Relaxed structures from a DFT study of these cases:
- C on O's site with added H near the interface of amorphous HfO2 on amorphous In2O3
- C on O's site near the interface of amorphous HfO2 on amorphous In2O3

They can include metastable forms and reference structures, such as a clean host or a free molecule. Learned potentials proposed many of the starting structures, and made any amorphous part.

A periodic cell (CHHf40In52O157, charge +7), relaxed in HSE06:
251
Lattice="11 0 0 0 11 0 0 0 26.2338" pbc="T T T"
O 7.666 3.689 0.047
O 10.861 9.478 0.011
Hf 5.808 5.285 0.312
O 4.07 6.27 0.312
O 9.537 7.202 0.345
Hf 7.703 8.123 0.286
O 5.73 9.377 0.344
In 1.961 5.574 0.409
In 9.684 0.144 0.649
O 0.959 0.787 0.561
O 10.682 4.507 0.721
O 7.62 0.893 0.755
O 2.503 3.604 0.759
O 2.744 9.807 1.037
In 3.985 8.164 1.102
In 0.713 2.73 1.343
In 5.632 0.247 1.488
O 6.738 6.838 1.504
O 3.719 1.359 1.696
O 8.571 9.406 1.726
O 1.91 7.237 1.837
In 0.011 8.252 1.779
O 9.847 1.843 1.965
In 7.862 2.689 2.069
O 5.383 4.505 2.13
In 2.089 0.16 2.472
In 10.159 5.104 2.719
O 6.061 1.904 2.758
O 1.245 4.832 2.947
In 4.204 2.992 2.95
O 8.16 4.569 3.073
O 0.434 9.904 3.112
O 4.434 7.44 3.171
O 1.287 1.957 3.315
In 6.418 5.944 3.291
O 10.374 7.053 3.405
O 5.676 10.182 3.41
In 7.595 9.272 3.514
In 2.579 6.381 3.616
In 10.273 1.518 4.043
O 8.231 1.915 4.183
O 7.715 7.397 4.298
O 10.286 3.641 4.527
O 3.392 4.554 4.504
In 4.269 8.985 4.606
O 2.835 10.558 4.612
In 6.335 1.036 4.725
In 1.395 3.721 4.744
O 4.397 2.105 4.882
In 1.016 9.633 5.111
In 8.227 3.767 5.218
O 6.283 5.128 5.212
O 7.682 10.397 5.219
O 2.419 7.81 5.26
In 10.065 6.94 5.416
O 10.658 0.304 5.683
O 0.747 5.676 5.938
In 4.756 3.92 6.095
In 6.898 6.881 6.12
O 5.282 8.184 6.208
In 3.208 1.005 6.288
O 1.626 2.442 6.343
O 6.668 2.721 6.266
O 8.817 5.52 6.338
O 10.679 8.674 6.407
O 5.12 0.058 6.687
In 9.046 10.203 6.714
In 2.408 6.557 7.047
O 7.988 8.255 7.278
O 4.293 5.643 7.355
O 9.676 2.904 7.543
In 10.67 4.728 7.499
In 0.284 1.374 7.556
In 6.114 9.425 7.615
H 7.733 5.241 7.698
O 1.992 10.909 7.698
In 6.084 1.541 7.847
O 4.145 2.547 7.75
O 7.49 10.928 8.162
O 1.704 4.832 8.292
O 10.171 10.764 8.439
O 10.336 6.712 8.543
O 7.387 5.337 8.612
In 0.21 8.869 8.668
O 1.907 7.591 8.856
In 8.374 7.238 9.133
In 2.877 3.367 9.238
In 5.164 6.046 9.167
O 6.136 7.904 9.175
In 8.569 3.396 9.318
O 1.25 1.946 9.47
O 6.766 2.485 9.481
In 2.433 0.156 9.763
O 10.326 4.368 9.849
In 0.833 5.899 9.903
O 9.409 8.806 10.052
In 8.615 10.902 10.08
O 4.574 4.376 10.233
O 3.808 9.738 10.331
O 0.996 9.698 10.601
O 3.583 1.742 10.846
O 9.233 1.916 10.767
O 6.697 10.49 10.849
O 4.194 6.979 11.005
In 5.533 8.813 10.993
In 5.486 2.629 11.063
In 0.204 2.836 11.105
O 1.939 4.408 11.123
O 7.684 6.779 11.191
In 2.517 8.35 11.203
O 7.42 4.565 11.351
O 0.812 6.998 11.692
C 7.292 5.752 11.839
In 10.386 8.68 11.903
In 3.653 5.238 12.049
O 8.951 10.291 12.34
O 6.662 1.807 12.483
In 8.342 3.003 12.57
O 0.988 1.768 12.783
O 10.217 3.892 12.752
In 2.994 2.085 12.882
In 6.942 10.848 12.923
O 4.501 3.525 12.975
O 6.751 5.936 12.978
O 6.009 8.892 13.108
In 0.03 5.681 13.22
O 3.128 8.696 13.234
O 9.598 7.248 13.437
O 0.288 9.248 13.721
In 7.666 7.754 13.812
O 9.308 1.783 14.009
O 1.49 4.182 14.136
O 4.06 5.912 14.093
In 9.979 10.843 14.054
O 3.652 0.774 14.312
O 7.245 3.704 14.342
In 2.152 10.192 14.47
Hf 0.204 2.662 14.626
Hf 4.424 8.024 14.641
Hf 5.335 4.154 14.853
O 0.676 6.476 15.019
O 8.803 9.235 15.036
O 7.005 0.418 15.069
O 0.61 0.554 15.169
O 6.32 7.685 15.415
Hf 2.409 5.476 15.524
Hf 10.601 8.097 15.537
Hf 7.962 2.311 15.611
O 9.732 3.748 15.606
O 3.981 9.655 15.732
O 3.56 3.772 15.838
O 1.376 8.919 15.942
Hf 4.855 0.523 16.049
O 5.864 2.528 16.201
O 3.376 7.174 16.222
O 9.015 6.63 16.421
O 9.295 0.955 16.468
O 5.908 5.25 16.539
O 0.929 2.459 16.565
Hf 8.136 10.335 16.7
Hf 9.344 4.76 17.248
Hf 7.055 7.031 17.158
O 10.173 9.697 17.177
O 6.064 10.346 17.214
O 1.788 5.019 17.329
Hf 0.224 0.656 17.437
O 3.58 1.065 17.44
O 8.031 3.202 17.466
Hf 2.568 3.087 17.625
Hf 2.381 8.39 17.582
O 0.509 7.401 17.888
O 8.043 8.625 17.91
Hf 6.238 3.927 18.015
O 1.559 10.217 18.21
O 7.64 5.493 18.386
O 4.412 3.313 18.544
O 10.6 4.423 18.693
O 7.98 10.939 18.73
O 1.571 1.693 18.908
O 6.02 7.633 18.922
Hf 10.046 8.52 18.935
O 10.163 1.471 19.039
O 2.861 6.756 19.114
O 3.7 9.193 19.096
Hf 6.389 9.747 19.124
Hf 1.102 5.782 19.277
Hf 2.99 0.218 19.404
O 2.151 3.968 19.584
O 5.071 0.095 19.813
O 8.971 7.178 19.933
Hf 0.218 2.911 20.111
O 6.028 4.487 20.093
Hf 7.112 6.363 20.349
O 10.256 9.932 20.284
Hf 8.875 0.655 20.417
O 0.397 7.556 20.447
Hf 4.087 3.606 20.53
Hf 3.867 7.729 20.467
O 7.184 1.852 20.728
O 3.561 1.707 20.894
O 0.257 4.916 21.09
O 7.109 10.166 21.073
O 1.877 10.728 21.155
O 9.584 2.469 21.346
O 8.456 5.079 21.275
O 5.447 7.015 21.344
Hf 5.641 0.811 21.638
Hf 0.736 9.158 21.743
O 3.208 4.824 21.837
Hf 7.417 3.521 21.912
Hf 9.867 6.507 21.854
O 2.627 8.124 21.915
O 1.052 2.477 21.95
O 7.787 7.487 22.1
O 5.333 2.864 22.196
O 9.243 0.146 22.414
O 9.948 8.497 22.642
O 4.217 10.881 22.721
Hf 2.47 1.091 22.774
Hf 1.311 4.412 22.939
Hf 8.041 9.548 22.89
O 6.337 4.955 22.989
O 0.721 6.474 22.997
Hf 10.196 1.77 23.314
Hf 6.293 6.946 23.404
O 6.727 0.429 23.551
O 8.204 2.936 23.64
Hf 4.369 4.45 23.56
O 6.128 8.953 23.627
O 2.946 2.876 23.69
O 4.381 6.533 23.718
O 0.78 0.575 23.779
O 1.074 9.017 23.83
Hf 2.483 7.319 23.926
O 9.377 6.187 23.951
O 10.828 3.625 24.074
O 2.471 5.221 24.424
Hf 4.944 10.307 24.575
Hf 10.398 7.851 24.72
O 3.103 0.518 24.818
O 8.541 8.981 24.818
O 3.412 8.921 24.933
O 9.289 1.159 25.068
Hf 7.338 1.769 25.124
In 9.343 4.604 25.287
O 6.851 6.588 25.306
O 5.04 3.803 25.362
Hf 1.687 10.226 25.486
O 1.164 7.175 25.553
O 5.421 1.05 25.684
In 3.598 2.262 25.865

A periodic cell (Hf40In52O158), relaxed in r2SCAN:
250
Lattice="11 0 0 0 11 0 0 0 26.2338" pbc="T T T"
O 4.095 6.279 0.305
O 9.542 7.113 0.26
Hf 7.723 8.12 0.301
O 5.792 9.374 0.281
Hf 5.821 5.302 0.362
O 1.01 0.79 0.533
In 1.955 5.588 0.474
In 9.734 0.139 0.664
O 10.827 4.564 0.696
O 7.672 0.873 0.764
O 2.61 3.615 0.823
O 2.777 9.789 1.02
In 4.04 8.153 1.182
In 0.782 2.75 1.364
In 5.692 0.23 1.492
O 6.718 6.915 1.563
O 3.772 1.321 1.666
O 8.636 9.326 1.745
In 0.014 8.277 1.8
O 9.895 1.869 1.918
O 1.936 7.273 1.864
In 7.89 2.693 2.116
O 5.43 4.506 2.145
In 2.153 0.15 2.488
O 8.222 4.643 2.74
O 6.068 1.905 2.752
In 10.21 5.105 2.78
O 1.301 4.826 2.919
In 4.174 3.011 2.958
O 0.396 9.99 3.072
O 4.446 7.415 3.166
O 1.366 1.971 3.298
O 5.717 10.101 3.335
In 6.554 5.87 3.366
O 10.453 7.084 3.414
In 7.596 9.084 3.565
In 2.584 6.396 3.682
In 10.33 1.457 3.986
O 8.263 1.891 4.175
O 7.817 7.24 4.437
O 10.3 3.589 4.454
O 3.427 4.542 4.511
O 2.849 10.539 4.519
In 4.318 8.958 4.642
In 6.329 0.973 4.713
In 1.397 3.773 4.802
O 4.366 2.054 4.856
In 1.037 9.611 5.098
O 6.417 4.829 5.176
O 7.687 10.34 5.182
O 2.468 7.845 5.288
In 9.964 6.995 5.438
In 8.372 3.489 5.584
O 10.675 0.293 5.653
O 0.792 5.675 5.903
O 5.425 7.901 6.013
In 4.783 3.818 6.134
In 3.157 0.937 6.258
O 1.612 2.414 6.333
O 6.637 2.478 6.322
O 8.945 5.413 6.278
In 6.957 6.436 6.417
O 10.726 8.685 6.416
O 5.053 10.858 6.49
In 9.067 10.153 6.696
In 2.499 6.506 7.081
O 8.11 8.137 7.141
O 9.56 2.921 7.44
O 4.387 5.533 7.401
In 6.18 9.247 7.364
In 0.224 1.414 7.549
In 10.634 4.762 7.537
O 1.935 10.84 7.681
O 4.095 2.374 7.752
In 5.965 1.29 7.875
O 7.455 10.769 8.061
O 1.713 4.797 8.284
O 10.135 10.845 8.409
O 7.268 5.445 8.458
O 10.359 6.731 8.525
In 0.265 8.938 8.627
O 1.909 7.599 8.819
O 6.066 7.956 8.985
In 8.37 7.237 9.086
In 2.884 3.337 9.247
In 5.353 5.963 9.311
O 1.236 1.941 9.443
In 8.312 3.612 9.398
O 6.816 2.127 9.465
In 2.436 0.177 9.768
O 10.286 4.364 9.77
In 0.848 5.928 9.885
O 9.408 8.889 9.909
In 8.517 0.003 10.001
O 4.487 4.32 10.24
O 3.775 9.776 10.397
O 0.964 9.74 10.602
O 9.241 1.908 10.748
O 6.648 10.454 10.827
O 3.603 1.78 10.887
O 3.936 6.985 10.9
In 5.51 8.742 10.874
In 5.613 2.687 11.086
In 0.141 2.829 11.062
O 7.249 4.118 11.179
O 1.816 4.386 11.154
O 7.891 6.938 11.174
O 6.399 6.737 11.267
In 2.456 8.42 11.313
O 0.694 7.034 11.687
In 10.228 8.678 11.797
In 3.565 5.274 12.004
O 8.911 10.346 12.24
In 8.269 2.984 12.514
O 6.536 1.71 12.681
O 0.969 1.723 12.788
O 10.204 3.852 12.793
In 3 2.156 12.891
In 6.887 10.724 12.917
O 4.453 3.662 13.076
O 5.998 8.8 13.119
In 10.991 5.676 13.166
In 7.396 7.158 13.289
O 3.209 8.917 13.271
O 9.456 7.221 13.486
O 0.231 9.232 13.575
O 3.283 6.254 13.849
In 9.976 10.888 13.906
O 9.237 1.807 14.021
O 5.767 6.169 14.064
O 1.461 4.13 14.155
O 3.615 0.868 14.406
O 7.285 3.813 14.373
In 2.113 10.262 14.423
Hf 0.159 2.673 14.587
Hf 4.479 7.893 14.551
Hf 5.393 4.313 14.829
O 8.809 9.396 14.974
O 0.446 6.38 15.085
O 6.92 0.449 15.172
O 0.539 0.559 15.166
Hf 10.422 8.123 15.354
Hf 2.281 5.524 15.486
Hf 7.919 2.341 15.624
O 9.748 3.769 15.652
O 6.227 8.153 15.715
O 1.234 8.872 15.77
O 3.567 3.936 15.861
O 3.8 9.686 15.891
Hf 4.86 0.544 16.07
O 3.435 7.113 16.235
O 5.883 2.607 16.273
O 9.23 0.984 16.501
O 0.965 2.482 16.54
O 8.997 6.704 16.452
O 5.91 5.348 16.649
Hf 8.096 10.322 16.641
Hf 7.019 7.118 17.112
O 10.158 9.691 17.168
Hf 9.369 4.822 17.268
Hf 2.482 8.605 17.263
O 6.026 10.446 17.342
Hf 0.173 0.728 17.386
O 1.784 5.068 17.407
O 3.672 1.157 17.535
O 8.068 3.259 17.49
Hf 2.59 3.146 17.617
Hf 6.266 3.982 18.026
O 0.766 7.491 18.025
O 8.051 8.653 17.985
O 1.587 10.379 17.981
O 7.675 5.541 18.441
O 4.414 3.437 18.548
O 10.616 4.484 18.741
O 8.047 10.975 18.736
O 1.548 1.711 18.904
Hf 10.144 8.53 18.888
O 10.148 1.544 19.04
O 5.983 7.705 19.011
O 3.416 9.108 19.068
Hf 6.503 9.758 19.151
Hf 1.24 5.832 19.301
Hf 2.963 0.21 19.354
O 3.165 6.3 19.545
O 2.138 3.908 19.627
O 9.062 7.196 19.938
O 4.985 10.842 19.946
Hf 0.238 2.956 20.099
O 6.08 4.489 20.155
O 10.338 9.948 20.239
Hf 7.171 6.385 20.329
Hf 8.914 0.675 20.409
Hf 4.085 3.672 20.525
O 0.476 7.551 20.512
Hf 3.977 7.744 20.456
O 7.175 1.847 20.687
O 3.629 1.732 20.842
O 0.295 4.941 21.139
O 7.187 10.203 21.091
O 1.892 10.766 21.148
O 9.583 2.51 21.346
O 8.488 5.104 21.297
O 5.516 6.96 21.401
Hf 5.644 0.805 21.638
Hf 0.819 9.156 21.743
Hf 9.928 6.527 21.829
Hf 7.435 3.521 21.876
O 3.194 4.754 21.94
O 1.063 2.492 21.976
O 2.726 8.138 21.951
O 7.843 7.532 22.088
O 5.351 2.858 22.229
O 9.306 0.157 22.406
O 10.009 8.534 22.635
O 4.228 10.899 22.737
Hf 2.486 1.103 22.789
Hf 8.083 9.568 22.895
Hf 1.326 4.432 22.982
O 6.401 4.914 23.058
O 0.75 6.499 23.054
Hf 10.21 1.808 23.31
Hf 6.378 6.916 23.408
O 6.755 0.399 23.533
O 8.212 2.847 23.57
Hf 4.418 4.425 23.597
O 6.153 8.929 23.608
O 0.809 0.6 23.793
O 2.973 2.848 23.764
O 4.454 6.508 23.751
O 1.141 9.04 23.82
O 9.376 6.222 23.906
Hf 2.56 7.32 23.942
O 10.813 3.661 24.098
O 2.499 5.223 24.472
Hf 5 10.297 24.579
Hf 10.448 7.859 24.692
O 3.142 0.489 24.83
O 8.571 8.993 24.816
O 3.475 8.908 24.922
O 9.328 1.142 25.06
Hf 7.392 1.79 25.132
O 6.903 6.571 25.335
O 5.07 3.809 25.409
In 9.383 4.747 25.386
Hf 1.734 10.207 25.5
O 1.216 7.224 25.562
O 5.479 1.055 25.663
In 3.635 2.24 25.891
O 7.714 3.664 26.197
O 10.876 9.463 26.221

A periodic cell (Hf40In52O158), relaxed in r2SCAN:
250
Lattice="11 0 0 0 11 0 0 0 26.2338" pbc="T T T"
O 9.503 7.048 0.164
O 5.784 9.361 0.247
Hf 5.833 5.288 0.348
O 4.107 6.28 0.285
Hf 7.722 8.109 0.269
O 1.005 0.766 0.508
In 1.965 5.591 0.472
In 9.726 0.13 0.639
O 7.664 0.87 0.738
O 10.844 4.552 0.677
O 2.618 3.609 0.801
O 2.762 9.758 0.994
In 4.062 8.137 1.222
In 0.793 2.722 1.343
In 5.691 0.208 1.478
O 6.753 6.879 1.534
O 3.769 1.291 1.642
O 8.645 9.31 1.694
In 0.084 8.297 1.798
O 9.899 1.855 1.899
O 1.991 7.266 1.879
In 7.895 2.684 2.105
O 5.427 4.492 2.127
In 2.178 0.113 2.498
O 6.07 1.889 2.729
In 10.214 5.061 2.739
O 8.213 4.603 2.844
In 4.177 2.979 2.935
O 1.313 4.816 2.924
O 0.408 9.986 3.103
O 4.516 7.361 3.214
O 1.374 1.937 3.285
O 10.413 7.059 3.327
O 5.715 10.067 3.328
In 6.521 5.872 3.362
In 7.621 9.067 3.521
In 2.629 6.353 3.69
In 10.335 1.39 3.967
O 8.273 1.848 4.144
O 10.314 3.537 4.445
O 7.814 7.234 4.448
O 3.44 4.483 4.504
O 2.864 10.489 4.525
In 6.35 0.934 4.674
In 4.361 8.927 4.7
O 4.385 1.994 4.837
In 1.405 3.712 4.776
In 1.053 9.58 5.146
O 7.708 10.316 5.139
O 6.424 4.826 5.185
O 2.482 7.805 5.301
In 10.014 6.925 5.351
In 8.368 3.49 5.497
O 10.652 0.234 5.665
O 0.792 5.634 5.889
In 4.797 3.78 6.098
O 5.388 7.851 6.145
In 3.158 0.905 6.234
O 1.595 2.368 6.333
O 6.653 2.449 6.285
O 8.975 5.39 6.28
In 7.014 6.445 6.386
O 10.711 8.595 6.414
O 5.02 10.77 6.531
In 9.037 10.054 6.673
In 2.455 6.476 7.081
O 8.062 8.126 7.236
O 9.55 2.865 7.409
O 4.314 5.479 7.356
In 0.211 1.313 7.534
In 10.648 4.706 7.513
In 6.113 9.18 7.521
O 1.931 10.779 7.625
O 4.109 2.361 7.708
In 5.953 1.251 7.815
O 7.429 10.721 8.029
O 1.684 4.76 8.28
O 7.23 5.445 8.437
O 10.108 10.707 8.416
O 10.322 6.703 8.625
In 0.184 8.804 8.67
O 1.913 7.523 8.882
In 2.857 3.267 9.209
In 5.255 5.944 9.188
In 8.313 7.173 9.157
O 6.147 7.88 9.195
In 8.353 3.515 9.259
O 1.221 1.843 9.419
O 6.883 2.02 9.408
In 2.442 0.081 9.719
O 10.296 4.253 9.737
In 0.813 5.817 9.937
In 8.458 10.972 9.932
O 9.243 8.799 10.109
O 4.476 4.306 10.175
O 3.799 9.696 10.395
O 0.939 9.652 10.596
O 3.672 1.716 10.767
O 9.244 1.771 10.818
O 6.625 10.486 10.833
In 5.651 2.719 10.945
O 7.318 4.14 10.976
O 4.14 6.949 10.967
In 5.546 8.72 11.048
In 0.144 2.721 11.061
O 1.856 4.267 11.116
In 2.486 8.294 11.21
O 0.747 6.965 11.727
O 7.069 7.124 11.802
In 10.332 8.66 11.889
In 3.56 5.22 11.984
O 6.405 6.015 12.445
In 8.281 3.126 12.465
O 6.531 1.903 12.632
O 8.632 9.947 12.654
O 1.019 1.72 12.814
In 3.075 2.053 12.768
O 10.235 3.841 12.759
In 6.744 10.953 12.88
O 4.478 3.618 13.034
In 10.942 5.679 13.239
O 3.077 8.684 13.309
O 5.788 9.118 13.272
O 9.589 7.286 13.613
O 0.244 9.32 13.691
In 7.672 8.102 13.765
O 6.272 6.39 13.859
O 9.24 1.82 13.97
In 9.884 10.87 14.045
O 3.83 5.989 14.061
O 1.447 4.194 14.175
O 3.684 0.772 14.308
O 7.272 3.869 14.322
In 2.115 10.237 14.41
Hf 0.192 2.669 14.567
Hf 4.472 7.983 14.602
Hf 5.358 4.352 14.768
O 0.62 6.475 15.07
O 6.962 0.51 15.183
O 0.546 0.571 15.208
O 8.83 9.293 15.218
Hf 2.368 5.519 15.49
Hf 10.579 8.108 15.521
Hf 7.922 2.4 15.555
O 9.748 3.811 15.601
O 6.323 8.1 15.638
O 3.585 3.893 15.877
O 1.336 8.967 15.919
O 3.864 9.661 15.888
Hf 4.845 0.528 16.026
O 5.861 2.69 16.174
O 3.408 7.166 16.249
O 9.272 1.067 16.485
O 0.963 2.516 16.541
O 5.904 5.429 16.541
O 9.062 6.724 16.517
Hf 8.113 10.453 16.754
Hf 9.357 4.811 17.242
Hf 7.095 7.16 17.151
O 10.183 9.839 17.281
O 6.027 10.425 17.276
Hf 0.236 0.72 17.405
O 3.619 1.16 17.44
O 8.023 3.275 17.446
O 1.761 5.083 17.351
Hf 2.51 8.53 17.452
Hf 2.586 3.176 17.589
Hf 6.218 4.026 17.929
O 0.567 7.491 17.889
O 8.056 8.736 18.024
O 1.633 10.319 18.169
O 7.645 5.545 18.391
O 4.422 3.39 18.544
O 10.602 4.482 18.706
O 7.933 0.074 18.763
O 1.592 1.772 18.909
Hf 10.089 8.573 18.915
O 10.181 1.549 19.033
O 6.015 7.69 18.959
O 2.929 6.808 19.11
O 3.802 9.294 19.09
Hf 6.36 9.811 19.139
Hf 1.147 5.871 19.231
Hf 3.029 0.315 19.374
O 2.179 4.044 19.587
O 5.099 0.239 19.815
O 9.032 7.188 19.911
Hf 0.254 2.986 20.095
O 6.057 4.514 20.098
Hf 7.136 6.39 20.312
O 10.283 9.989 20.279
Hf 8.914 0.718 20.401
O 0.451 7.612 20.447
Hf 3.937 7.789 20.432
Hf 4.108 3.666 20.525
O 7.219 1.885 20.744
O 3.544 1.787 20.904
O 0.289 4.983 21.089
O 7.09 10.192 21.082
O 1.905 10.775 21.127
O 9.614 2.54 21.328
O 8.486 5.115 21.252
O 5.455 6.97 21.344
Hf 5.67 0.86 21.659
Hf 0.784 9.201 21.725
Hf 9.898 6.547 21.806
O 1.075 2.536 21.945
Hf 7.444 3.56 21.887
O 3.226 4.857 21.854
O 2.685 8.154 21.895
O 7.8 7.544 22.046
O 5.352 2.894 22.207
O 9.256 0.199 22.398
O 9.978 8.552 22.605
O 4.233 10.904 22.69
Hf 2.484 1.123 22.768
Hf 1.32 4.458 22.946
Hf 8.056 9.592 22.87
O 6.375 4.962 23
O 0.735 6.527 23.016
Hf 10.2 1.839 23.308
Hf 6.352 6.95 23.391
O 6.758 0.419 23.535
O 8.206 2.884 23.571
Hf 4.397 4.471 23.575
O 6.133 8.956 23.576
O 0.785 0.618 23.742
O 2.969 2.895 23.701
O 4.43 6.553 23.72
O 9.354 6.23 23.837
O 1.117 9.056 23.792
Hf 2.535 7.345 23.923
O 10.813 3.704 24.054
O 2.497 5.247 24.425
Hf 4.985 10.307 24.562
Hf 10.43 7.862 24.659
O 3.126 0.514 24.789
O 8.555 8.994 24.781
O 3.454 8.942 24.865
O 9.324 1.174 25.048
Hf 7.383 1.815 25.135
O 6.875 6.576 25.294
O 5.082 3.818 25.356
In 9.378 4.811 25.396
O 1.211 7.226 25.544
Hf 1.728 10.213 25.487
O 5.47 1.063 25.645
In 3.647 2.247 25.873
O 7.699 3.692 26.205
O 10.868 9.438 26.194
